Q: What does GGA-PBEsol give for YIn2GaN4 (P-42m)?
A: The formation energy is -0.5 eV/atom.

Task: estimate the MACE-MPA-0 (machine-learned potential) result for TiRh7 (Fm-3m).
Answer: formation energy -0.3 eV/atom

Q: What does GGA-PBEsol give for YZnSbO (R-3m)?
A: The formation energy is -1.6 eV/atom.

Task: estimate the HSE06 hybrid DFT result for Fe3GaPb2 (P6/mmm).
Answer: formation energy 0.2 eV/atom

Task: estimate the GGA-PBEsol result for MoTaC2 (P3m1).
Answer: formation energy 0.0 eV/atom

Q: What does AM05 give for Hf5Cd (P4/mmm)?
A: The formation energy is 0.0 eV/atom.

Q: What does vdW-DF2 give for ScInO3 (Pmn21)?
A: The formation energy is -2.6 eV/atom.

Q: What does MACE-MPA-0 (machine-learned potential) give for Pd2AgS3 (P-3m1)?
A: The formation energy is -0.2 eV/atom.